- rhombohedral zinc iron hafnium oxide ZnFe2HfO6 (R3), +0.75% shear strain between [0001] and [11-20]: DFT-PBE energy relative to the unstrained cell 0.089 meV/atom, shear stress 0.307 GPa
- TiSiO4 (F-43m), -1.5% biaxial strain in the (001) plane: SevenNet-0+D3(BJ) (machine-learned potential) energy relative to the unstrained cell 2.367 meV/atom, mean in-plane stress, positive in tension -1.219 GPa
- monoclinic intermetallic Ag11CuSn4 (Pm), -1% biaxial strain in the (001) plane: SevenNet-0 (machine-learned potential) energy relative to the unstrained cell 0.656 meV/atom, mean in-plane stress, positive in tension -0.537 GPa
- monoclinic lanthanum yttrium tantalum oxide LaYTa2O8 (P2), +2.4% biaxial strain in the (001) plane: DFT-PBE energy relative to the unstrained cell 8.512 meV/atom, mean in-plane stress, positive in tension 4.308 GPa
- hexagonal BN, -1% biaxial strain in the (0001) plane: rev-vdW-DF2 energy relative to the unstrained cell 6.386 meV/atom, mean in-plane stress, positive in tension -11.38 GPa
- hexagonal O2Si (P6222), +1% biaxial strain in the (11-20) plane: DFT (r2SCAN) energy relative to the unstrained cell 1.705 meV/atom, mean in-plane stress, positive in tension 2.229 GPa
- hexagonal-diamond Ge, +3.6% biaxial strain in the (0001) plane: DFT-PBEsol energy relative to the unstrained cell 28.25 meV/atom, mean in-plane stress, positive in tension 5.139 GPa
- zinc-blende Si0.5Ge0.5, -1.2% biaxial strain in the (110) plane: Tersoff (force field) energy relative to the unstrained cell 3.749 meV/atom, mean in-plane stress, positive in tension -2.395 GPa